Calculated properties

Q: What does GGA-PBEsol give for Al substituting for Ni (site 1 of 2) in La4Ni3O8 (Fmmm) (1 in 6) (remark: doubtful)?
A: The DOS near EF (about ±0.4 eV) is 0.158 states/eV per atom, the spin polarization near EF is -10.60 %, the net spin magnetisation per cell is 1.095 μB and the max. atomic spin moment ms is 0.908 μB.